We ran TPSS on Ag2Te [Cmce] and found that its average DOS within approximately ±0.2 eV of the Fermi level is 0.095 states/eV per atom.

We ran SCAN on Ta [Im-3m] and found that its average DOS within approximately ±0.2 eV of the Fermi level is 1.275 states/eV per atom, its average Fermi velocity is 6.391 10⁵ m/s, its VRH shear modulus G is 61.11 GPa, its Hill-averaged Young's modulus is 167.3 GPa, its elastic constant C11 is 296.1 GPa and its elastic constant C12 is 170.1 GPa. In experiments on Ta (Im-3m), the shear modulus is 69.2 GPa (bcc, polycrystal, 298 K), the Young's modulus is 186 GPa (bulk), the C11 is 267 GPa (bcc) and the C12 is 161 GPa (single crystal, 300 K).

We ran DFT-PBE on ordered Al₃Si₀.₅Ge₀.₅ [No. 187] (uniaxially strained by +1.5% along [1-100]) (remark: doubtful: the k-mesh, or the interpolation on it, may be too coarse) and found that its average DOS within approximately ±0.2 eV of the Fermi level is 0.455 states/eV per atom.

We ran DFT-PBE on cubic niobium carbide and found that its average DOS within approximately ±0.2 eV of the Fermi level is 0.370 states/eV per atom and its average Fermi velocity is 8.078 10⁵ m/s.

We ran vdW-DF-C09 on Ta₂ReRu intermetallic [No. 225] and found that its average DOS within approximately ±0.2 eV of the Fermi level is 0.655 states/eV per atom and its average Fermi velocity is 4.623 10⁵ m/s.

We ran WC on TaRhCu₂ intermetallic [No. 123] and found that its average DOS within approximately ±0.2 eV of the Fermi level is 1.020 states/eV per atom and its average Fermi velocity is 2.919 10⁵ m/s.

When Hf2CAl [Imm2] is calculated with WC, the average DOS within approximately ±0.2 eV of the Fermi level is 0.589 states/eV per atom and the average Fermi velocity is 2.945 10⁵ m/s.

We ran rev-vdW-DF2 on BiSbS₃ [No. 71] (external pressure of 4 GPa) and found that its average DOS within approximately ±0.2 eV of the Fermi level is 0.329 states/eV per atom.

We ran PW91 on SiSn [P-3m1] and found that its average DOS within approximately ±0.2 eV of the Fermi level is 0.282 states/eV per atom.

When triiron silicide [No. 225] is calculated with DFT-PBE, the average DOS within approximately ±0.2 eV of the Fermi level is 0.708 states/eV per atom, the average Fermi velocity is 2.740 10⁵ m/s, the spin polarization P close to the Fermi level is -10.74 % and the maximum local spin moment is 2.457 Bohr magnetons. Experiment gives it an ordered moment of 2.3 μB (D03, for Fe, B site, approximate, neutron diffraction).

When L10 NiFe (uniaxially strained by +1.5% along [001]) is calculated with DFT (LDA), the average DOS within approximately ±0.2 eV of the Fermi level is 0.703 states/eV per atom, the average Fermi velocity is 4.117 10⁵ m/s, the spin polarization P close to the Fermi level is -31.54 % and the maximum local spin moment is 2.545 Bohr magnetons. Experiment gives unstrained Fe0.5Ni0.5 (alloy, Fm-3m) an ordered moment of 2.6 μB (for Fe, neutron diffraction and magnetometry).

When KTiS2 [R-3m] (+3% biaxial strain in the (11-20) plane, other dimensions held) is calculated with DFT-PBEsol, the average DOS within approximately ±0.2 eV of the Fermi level is 0.445 states/eV per atom, the average Fermi velocity is 1.724 10⁵ m/s, the spin polarization P close to the Fermi level is 73.37 % and the maximum local spin moment is 0.877 Bohr magnetons.

When CrSeTe [No. 156] (shear strain of +2.25% between the [0001] and [11-20] directions) is calculated with optB88-vdW, the average DOS within approximately ±0.2 eV of the Fermi level is 0.531 states/eV per atom, the average Fermi velocity is 4.352 10⁵ m/s, the spin polarization P close to the Fermi level is 48.51 %, the maximum local spin moment is 2.896 Bohr magnetons, the energy difference ΔE with respect to the unstrained lattice is 0.510 meV per atom and the shear stress τ is 0.293 GPa.

When a 2D sheet of niobium tungsten molybdenum sulfide NbWMoS₆ is calculated with DFT-PBE, the average DOS within approximately ±0.2 eV of the Fermi level is 0.355 states/eV per atom.

We ran DFT-PBEsol on Cu3Au-type Mg₃In and found that its average DOS within approximately ±0.2 eV of the Fermi level is 0.399 states/eV per atom, its average Fermi velocity is 10.42 10⁵ m/s, its VRH shear modulus G is 20.79 GPa, its Hill-averaged Young's modulus is 53.71 GPa, its elastic constant C11 is 68.76 GPa and its elastic constant C12 is 30.07 GPa.

When the hafnium cobalt silicide HfCoSi [No. 216] (-2.25% (110) biaxial strain) is calculated with revTPSS, the average DOS within approximately ±0.2 eV of the Fermi level is 1.259 states/eV per atom, the average Fermi velocity is 1.835 10⁵ m/s, the spin polarization P close to the Fermi level is -30.76 % and the maximum local spin moment is 0.481 Bohr magnetons.

We ran DFT (LDA) on the tantalum niobium sulfide TaNbS₅ [No. 6] and found that its average DOS within approximately ±0.2 eV of the Fermi level is 0.574 states/eV per atom.

When In2O [Pn-3m] is calculated with RPBE, the average DOS within approximately ±0.2 eV of the Fermi level is 0.534 states/eV per atom.

When Ti₃CN₂ [No. 71] is calculated with DFT-PBE, the average DOS within approximately ±0.2 eV of the Fermi level is 0.370 states/eV per atom.

When RuNbO4 [Cmmm] (+1.2% biaxial strain in the (001) plane) is calculated with DFT-r2SCAN, the average DOS within approximately ±0.2 eV of the Fermi level is 0.356 states/eV per atom, the spin polarization P close to the Fermi level is -68.48 % and the maximum local spin moment is 1.006 Bohr magnetons.

When FeMoPBi [No. 6] is calculated with DFT-PBE, the average DOS within approximately ±0.2 eV of the Fermi level is 0.816 states/eV per atom, the spin polarization P close to the Fermi level is -7.44 % and the maximum local spin moment is 1.247 Bohr magnetons.

When Hg₃Bi intermetallic [No. 225] is calculated with DFT-r2SCAN (remark: doubtful), the average DOS within approximately ±0.2 eV of the Fermi level is 0.416 states/eV per atom.

When SnPtS₂Te₂ [No. 10] is calculated with DFT (LDA), the average DOS within approximately ±0.2 eV of the Fermi level is 0.246 states/eV per atom.

When FeB4 [Pnnm] (at 10 GPa) is calculated with DFT-PBE, the average DOS within approximately ±0.2 eV of the Fermi level is 0.324 states/eV per atom.